Computed values

LDA run on Mo3 Ta3 W2 (#71) finished: calculated energy band gap = 0.00 eV
r²SCAN run on C4 Ta3 Ti1 (11-20) surface (#166), 6.2 Å film finished: calculated energy band gap = 0.00 eV
DD-r2SCANH run on Ge1 Hf1 O8 Si1 Zr1 (#119) finished: calculated energy band gap = 7.78 eV
HSE06 run on Pt3Sn (P63/mmc), (10-10) surface, 9.8 Å film finished: calculated energy band gap = 0.00 eV
HSE06 run on N1 Sc2 Zn1 (001) surface (#63), 13.3 Å film finished: calculated energy band gap = 0.00 eV
r²SCAN run on SrRh2Zn2 (I4/mmm) finished: calculated energy band gap = 0.00 eV
HSE06+D3(BJ) run on S5 Se3 (#1) finished: calculated energy band gap = 1.59 eV
rMS-RPBEl run on As1 Ni5 Te2 (#139), 2D sheet, 3 layers finished: calculated energy band gap = 0.00 eV